When the reaction H2O(g) → OH* + H* (dissociative adsorption; OH goes to the Ga atom and H to the N atom) at two bonded surface atoms (bare Ga and bare N) on bare GaN(11-20) surface (surface supercell of 1.14 nm²) is calculated with r2SCAN+rVV10, the TS distance between the O and Ga atoms that become bonded is 1.95 Å, the TS distance between the H and N atoms that become bonded is 1.33 Å, the R(O-H) in the transition-state geometry, bond broken is 1.24 Å and the lower bound on the TS imaginary frequency is 1304 cm⁻¹.